First-principles data

1. Ti2MoGe6 in C222, (001) surface, 20.1 Å film: SevenNet-0 (machine-learned potential) surface energy 0.86 J m-2
2. orthorhombic Ca₂ZrO₄ (010) surface in Pbam, t_film = 19.6 Å: r2SCAN surface energy 1.27 J m-2
3. monoclinic Ga₂Al₂PSb₃ (010) surface in Cm, t_film = 4.2 Å: r2SCAN surface energy 0.51 J m-2
4. hexagonal Pt₃In (0001) surface in P6₃/mmc, t_film = 4.6 Å: PBEsol surface energy 1.50 J m-2
5. orthorhombic TaRuSi (010) surface in Pnma, t_film = 3.8 Å: HSE06 (remark: doubtful: it includes the strain energy of another functional's geometry) surface energy 2.83 J m-2
6. Ru2GeSi in P21, (001) surface, 9.5 Å film: PET-OMAD-S (machine-learned potential) surface energy 2.42 J m-2
7. rhombohedral Ba₂Pd₆GaAl (112̄0) surface in R3̄, t_film = 10.0 Å: HSE06 (remark: doubtful: it includes the strain energy of another functional's geometry) surface energy 0.99 J m-2
8. hexagonal cobalt (0001) surface in P6/mmm, t_film = 11.2 Å: r2SCAN surface energy 2.69 J m-2 [observed: Co (phase not stated): mean surface energy 2.282 J/m² (high temperature, printed temperature unit doubtful)]
9. orthorhombic TaCo₂B₄ (001) surface in Immm, t_film = 6.2 Å: LDA (remark: doubtful: it includes the strain energy of another functional's geometry) surface energy 3.06 J m-2
10. orthorhombic CoPTe (100) surface in Pmn2₁, t_film = 5.4 Å: r2SCAN surface energy 1.08 J m-2
11. tetragonal Ti₃MoRh₂ (110) surface in P4/mmm, t_film = 6.6 Å: r2SCAN surface energy 2.29 J m-2
12. Na3GaI4 in I4/mmm, (100) surface, 12.8 Å film: PBEsol surface energy 0.12 J m-2